Calculated properties

trigonal tungsten disulfide (space group No. 164) was studied in PBE+D3(BJ), where its density of states within about 0.2 eV of the Fermi level equals 0.361 states/eV per atom, its mean Fermi velocity equals 4.601 10⁵ m/s and its energy relative to the trigonal prismatic (2H) structure equals 289.7 meV/atom.
Within WC, MnSn2 (space group I4/mcm) (-1.5% biaxial strain in the (100) plane) is found to have a density of states within about 0.2 eV of the Fermi level of 0.534 states/eV per atom, a spin polarisation near the Fermi level of -32.35 % and a largest spin moment on one atom of 2.247 μB. In experiments on unstrained MnSn2 (tetragonal, I4/mcm), the ordered moment is 2.33 μB (for Mn, 4.2 K).
rhombohedral CrNbCSi (space group No. 160) was studied in vdW-DF2, where its density of states within about 0.2 eV of the Fermi level equals 0.788 states/eV per atom, its mean Fermi velocity equals 2.639 10⁵ m/s, its spin polarisation near the Fermi level equals 0.12 % and its largest spin moment on one atom equals 1.193 μB.
CsCl-type TiCu (keeping the TiRu lattice) was studied in DFT-PBEsol, where its density of states within about 0.2 eV of the Fermi level equals 0.870 states/eV per atom, its mean Fermi velocity equals 2.827 10⁵ m/s, its spin polarisation near the Fermi level equals -2.55 % and its largest spin moment on one atom equals 0.573 μB.
MnFeCoSn (space group F-43m) (on the lattice of MnFeCoGa) was studied in optB88-vdW, where its density of states within about 0.2 eV of the Fermi level equals 0.643 states/eV per atom, its mean Fermi velocity equals 1.735 10⁵ m/s, its spin polarisation near the Fermi level equals 85.97 % and its largest spin moment on one atom equals 2.607 μB.
Within DFT-PBEsol, cubic PdIn (space group No. 221) (pressure: 7.5 GPa) is found to have a density of states within about 0.2 eV of the Fermi level of 0.320 states/eV per atom, a mean Fermi velocity of 11.11 10⁵ m/s and a melting point of 1741 K. Experimentally, PdIn (CsCl type, Pm-3m) at ambient pressure has a melting point of 1285 °C.
Within DFT-PBEsol, cubic titanium carbide (space group No. 225) (keeping the VC lattice) is found to have a density of states within about 0.2 eV of the Fermi level of 0.139 states/eV per atom.
Within DFT-PBEsol, antiperovskite Mn3GaC (space group No. 221) (keeping the Mn3AlC lattice) is found to have a density of states within about 0.2 eV of the Fermi level of 0.725 states/eV per atom, a spin polarisation near the Fermi level of -38.04 % and a largest spin moment on one atom of 1.332 μB. As measured, unstrained Mn3GaC (cubic perovskite type, Pm-3m) has an ordered moment of 1.8 μB (for Mn, 4.2 K, antiferromagnetic state, neutron diffraction).
Within DFT-PBEsol, tetragonal CeAlSn (space group No. 109) (-0.8% (001) biaxial strain) (remark: doubtful) is found to have a density of states within about 0.2 eV of the Fermi level of 2.530 states/eV per atom.
tetragonal PbTiO2Te (space group No. 107) (pressure: 5 GPa) was studied in DFT-PBEsol, where its density of states within about 0.2 eV of the Fermi level equals 0.271 states/eV per atom.
orthorhombic PtSi (space group Pnma) was studied in r2SCAN+rVV10, where its density of states within about 0.2 eV of the Fermi level equals 0.215 states/eV per atom.
Within DFT (LDA), trigonal CSi7 (space group No. 156) (pressure: 1.5 GPa) is found to have a density of states within about 0.2 eV of the Fermi level of 0.103 states/eV per atom.